DFT results

## TiO2 (anatase, (101) surface, no adsorbates), ordered monolayer of the carboxylic acid C13H23F3O2 (R-COOH → RCOO* + H*, R = 12,12,12-trifluorododecyl, H* on a surface anion), packing density 3.88 molecules/nm², 3 per supercell
rev-vdW-DF2 results
remark: protons moved, so the layer isn't quite the equation's product
number of gauche defects in the tails: 0 per cell
mean number of adsorbate–substrate bonds: 1.33 per molecule
average O(molecule)–Ti(surface) bond distance: 2.07 Å

## bare Au(111) surface, ordered monolayer of the phosphonic acid C4H11O3P (R-PO(OH)2 → RPO3* + H2, R = butyl), packing density 3.92 molecules/nm², 2 per supercell
rev-vdW-DF2 results
remark: without the herringbone reconstruction
number of gauche defects in the tails: 0 per cell
mean number of adsorbate–substrate bonds: 3 per molecule
average O(molecule)–Au(surface) bond distance: 2.14 Å

## bare Ta(110) surface, ordered monolayer of the phosphonic acid C11H26NO3P (R-PO(OH)2 → RPO3H* + ½ H2, R = 11-aminoundecyl), packing density 3.72 molecules/nm², 2 per supercell
rev-vdW-DF2 results
number of gauche defects in the tails: 0 per cell
mean number of adsorbate–substrate bonds: 3 per molecule
average O(molecule)–Ta(surface) bond distance: 2.23 Å

## clean (10-10) facet of AlN, ordered monolayer of the phosphonic acid C12H27O3P (R-PO(OH)2 → RPO3H* + H*, R = dodecyl, H* on a surface anion), packing density 4.32 molecules/nm², 2 per supercell
rev-vdW-DF2 results
remark: protons moved, so the layer isn't quite the equation's product; the molecules pull a cation off the surface, and may etch it
number of gauche defects in the tails: 0 per cell
mean number of adsorbate–substrate bonds: 3 per molecule
average O(molecule)–Al(surface) bond distance: 1.84 Å

## bare W(110) surface, ordered monolayer of the phosphonic acid C11H23O3P (R-PO(OH)2 → RPO3H* + ½ H2, R = undec-10-enyl), packing density 3.54 molecules/nm², 1 per supercell
rev-vdW-DF2 results
number of gauche defects in the tails: 0 per cell
mean number of adsorbate–substrate bonds: 2 per molecule
average O(molecule)–W(surface) bond distance: 2.15 Å

## hydroxylated wurtzite ZnO(0001), with 5.6 bridging OH per nm², ordered monolayer of the aminosilane C12H29NSi (O-H* + R-SiMe2(NMe2) → O-SiMe2R* + HNMe2, R = octyl), packing density 2.22 molecules/nm², 2 per supercell
rev-vdW-DF2 results
remark: the polar slab has an unscreened field
number of gauche defects in the tails: 0 per cell
mean number of adsorbate–substrate bonds: 1 per molecule
average Si(molecule)–O(surface) bond distance: 1.65 Å

## bare Pd(111) surface, ordered monolayer of the phosphonic acid C12H27O3P (R-PO(OH)2 → RPO3H* + ½ H2, R = dodecyl), packing density 5.09 molecules/nm², 1 per supercell
rev-vdW-DF2 results
remark: r2SCAN+rVV10's magnetism here may be an artefact
number of gauche defects in the tails: 0 per cell
mean number of adsorbate–substrate bonds: 2 per molecule
average O(molecule)–Pd(surface) bond distance: 2.13 Å

## clean (100) facet of TiN, ordered monolayer of the phosphonic acid C6H6F9O3P (R-PO(OH)2 → RPO3H* + ½ H2, R = 1H,1H,2H,2H-perfluorohexyl), packing density 3.74 molecules/nm², 2 per supercell
rev-vdW-DF2 results
number of gauche defects in the tails: 0 per cell
mean number of adsorbate–substrate bonds: 2 per molecule
average O(molecule)–Ti(surface) bond distance: 2.09 Å

## clean tetragonal W2N(001) with the β-Mo2N structure, ordered monolayer of the thiol C10H5F17S (R-SH → RS* + ½ H2, R = 1H,1H,2H,2H-perfluorodecyl), packing density 2.18 molecules/nm², 2 per supercell
rev-vdW-DF2 results
number of gauche defects in the tails: 1 per cell
mean number of adsorbate–substrate bonds: 3 per molecule
average S(molecule)–W(surface) bond distance: 2.65 Å

## clean (100) facet of TiC, ordered monolayer of the thiol C10H5F17S (R-SH → RS* + ½ H2, R = 1H,1H,2H,2H-perfluorodecyl), packing density 3.57 molecules/nm², 2 per supercell
rev-vdW-DF2 results
number of gauche defects in the tails: 0 per cell
mean number of adsorbate–substrate bonds: 3 per molecule
average S(molecule)–C(surface) bond distance: 1.82 Å
average S(molecule)–Ti(surface) bond distance: 2.59 Å

## bare Ru(0001) surface, ordered monolayer of the phosphonic acid C12H27O3P (R-PO(OH)2 → RPO3H* + ½ H2, R = dodecyl), packing density 3.17 molecules/nm², 1 per supercell
rev-vdW-DF2 results
number of gauche defects in the tails: 0 per cell
mean number of adsorbate–substrate bonds: 3 per molecule
average O(molecule)–Ru(surface) bond distance: 2.29 Å

## bare Ag(111), ordered monolayer of the alcohol C12H26O (R-OH → RO* + ½ H2, R = dodecyl), 3.97 molecules per nm², 2 per cell
rev-vdW-DF2 results
number of gauche defects in the tails: 0 per cell
mean number of adsorbate–substrate bonds: 3 per molecule
average O(molecule)–Ag(surface) bond distance: 2.30 Å

## bare MgO(100), ordered monolayer of the amine C10H6F17N (R-NH2 → RNH2*, R = 1H,1H,2H,2H-perfluorodecyl), 3.25 molecules per nm², 2 per cell
rev-vdW-DF2 results
number of gauche defects in the tails: 1 per cell
mean number of adsorbate–substrate bonds: 1 per molecule
average N(molecule)–Mg(surface) bond distance: 2.30 Å

## bare RuAl(110), ordered monolayer of the amine C12H27N (R-NH2 → RNH2*, R = dodecyl), 3.99 molecules per nm², 1 per cell
rev-vdW-DF2 results
remark: r2SCAN+rVV10's magnetism here may be an artefact
number of gauche defects in the tails: 0 per cell
mean number of adsorbate–substrate bonds: 1 per molecule
adsorbate–substrate bond distance r(N–Ru): 2.25 Å

## fully H-terminated diamond (111), i.e. one H atop each top-layer C, ordered monolayer of the alkyne C14H26 (C-H* + R-C≡CH → C-CH=CHR*, R = dodecyl), packing density 5.21 molecules/nm², 2 per supercell
rev-vdW-DF2 results
number of gauche defects in the tails: 0 per cell
mean number of adsorbate–substrate bonds: 1 per molecule
mean bond length from the molecule's C to the surface's C: 1.53 Å

## bare Cu(110) surface, ordered monolayer of the thiol C12H26S (R-SH → RS* + ½ H2, R = dodecyl), packing density 4.46 molecules/nm², 2 per supercell
rev-vdW-DF2 results
remark: without the metal adatoms that real thiolates bind
number of gauche defects in the tails: 0 per cell
mean number of adsorbate–substrate bonds: 2 per molecule
average S(molecule)–Cu(surface) bond distance: 2.27 Å

## β-Ga2O3, clean (010) surface, ordered monolayer of the amine C4H11N (R-NH2 → RNH2*, R = butyl), packing density 1.46 molecules/nm², 1 per supercell
rev-vdW-DF2 results
number of gauche defects in the tails: 1 per cell
mean number of adsorbate–substrate bonds: 1 per molecule
adsorbate–substrate bond distance r(N–Ga): 2.01 Å

## bare monoclinic ZrO2(-111), ordered monolayer of the thiol C11H22S (R-SH → RS* + H*, R = undec-10-enyl, H* on a surface anion), 4.51 molecules per nm², 2 per cell
rev-vdW-DF2 results
remark: protons moved, so the layer isn't quite the equation's product
number of gauche defects in the tails: 0 per cell
mean number of adsorbate–substrate bonds: 1 per molecule
average S(molecule)–Zr(surface) bond distance: 2.77 Å

## bare WC(0001), ending in W, ordered monolayer of the carboxylic acid C11H5F17O2 (R-COOH → RCOO* + ½ H2, R = 1H,1H,2H,2H-perfluorodecyl), 2.28 molecules per nm², 1 per cell
rev-vdW-DF2 results
remark: a carboxylate has bent over, and binds through its carbon too
number of gauche defects in the tails: 0 per cell
mean number of adsorbate–substrate bonds: 5 per molecule
average O(molecule)–W(surface) bond distance: 2.02 Å
average C(molecule)–W(surface) bond distance: 2.52 Å

## bare α-Al2O3(1-102), ordered monolayer of the carboxylic acid C13H26O2 (R-COOH → RCOO* + H*, R = dodecyl, H* on a surface anion), 4.11 molecules per nm², 1 per cell
rev-vdW-DF2 results
number of gauche defects in the tails: 0 per cell
mean number of adsorbate–substrate bonds: 2 per molecule
average O(molecule)–Al(surface) bond distance: 1.92 Å